Computed values

We ran PBE on Ga3PAs2 in I-4m2 (on the lattice of Al3PAs2) and found that its calculated minimum direct energy gap is 0.622 eV.